In experiments on undoped Ag2CO3 (monoclinic, P21/m), the band gap is 2.5 eV.
Q: What does DD-r2SCANH give for a Lu_Ag center in monoclinic silver carbonate (8.33% Lu)?
A: The calculated largest gap near E_F is 2.086 eV and the calculated E_gap (HOMO-LUMO) is 2.086 eV.

Task: estimate the r²SCAN result for a neutral S-on-P antisite in CoPS (Pmn21) (24-atom cell).
Answer: average nearest-neighbor outward relaxation at the defect site 0.008 angstrom and maximum displacement of a host atom from its unrelaxed position 0.028 angstrom

Task: estimate the GGA-PBEsol result for BaMnP2Se8 (P-3).
Answer: bulk modulus 31 GPa

Task: estimate the N12 result for a (001) slab of TaNb2W8 (C2/m, #12) (13.7 Å film).
Answer: DOS near E_F (about ±0.2 eV) 0.746 states/eV per atom

Task: estimate the HSE06 result for the (001) surface of Pb2SO4F2 (C2/c) (8.2 Å film).
Answer: calculated bandgap 5.31 eV

Task: estimate the optPBE-vdW result for the (010) surface of MgSnPAs (Cc) (8.5 Å film).
Answer: calculated minimum direct band gap 1.183 eV

Task: estimate the r²SCAN result for Ba2TmCu3O6 (P4/mmm, #123).
Answer: total magnetic moment per atom 0.19 μB/atom

Q: What does GGA-PBEsol give for SrNiGeN (P4/nmm, #129)?
A: The atomic volume is 16.0 Å³/atom.

Q: What does GGA-PBEsol give for a Cd_Si center in pyrite-type SiN2 (1 in 16)?
A: The substitution energy is 8.12 eV.

Task: estimate the LDA result for a (001) slab of V6Mo2Mn (C2/m, #12) (12.6 Å film).
Answer: DOS near E_F (about ±0.2 eV) 1.079 states/eV per atom

Q: What does HSE06 give for a P_S center (4-fold site) in Pb2CdS3 (Imm2, #44) (1 in 15) (remark: doubtful: it includes the strain energy of another functional's geometry)?
A: The substitution energy is 2.41 eV.

Q: What does rev-vdW-DF2 give for a (10-10) slab of Mg3VRh4 (R-3m, #166) (3.7 Å film)?
A: The E_vac − E_F is 3.97 eV.